Calculations on V$_{\mathrm{Ca}}^{0}$ (next to 12 Al, 3 Ca and 1 Y) in Al$_{8}$YCa$_{3}$ (space group P3m1) (periodic cell with 36 atoms) with r2SCAN meta-GGA yield a density of states within about 0.4 eV of the Fermi energy of 0.482 states/eV per atom.
With HSE06 hybrid DFT, we obtain for In$_{4}$AgCuAu (space group P1) a calculated band gap E$_{g}$ of 0.00 eV.